* rocksalt baria(110) slab in Fm-3m, slab thickness = 9.9 Å: DFT (PBEsol) (remark: doubtful: it includes the strain energy of another functional's geometry) specific surface energy 0.88 J/m2
* AlWN₂(11-20) slab in P3m1, slab thickness = 5.9 Å: MACE-MPA-0 (machine-learned potential) specific surface energy 1.46 J/m2
* Ge₂STe(010) slab in Cm, slab thickness = 4.0 Å: rSCAN (remark: doubtful: it includes the strain energy of another functional's geometry) specific surface energy 0.19 J/m2
* GeSiCSn(11-20) slab in P3m1, slab thickness = 5.6 Å: DFT (PBE) (remark: doubtful: it includes the strain energy of another functional's geometry) specific surface energy 0.92 J/m2